Computed values

When cleavage through a sheet of Si on N sites in the (100) plane of TiN in Fm-3m (2.79 Si per nm² or 1 per 4 primitive cells of the plane, neutral cell, cut between atomic planes 2.12 Å apart, with Ti and N outermost on both sides) is calculated with PBEsol on rescaled r²SCAN geometries (remark: not checked against measurements), the change in unrelaxed cleavage energy per Si atom with respect to the pristine crystal is -1.20 eV, the critical stress σ$_c$ for rigid cleavage, estimated at the r²SCAN peak-stress opening is 28.1 GPa and the relative change in peak traction compared with the pure crystal, estimated at the r2SCAN peak opening is -16.3 %.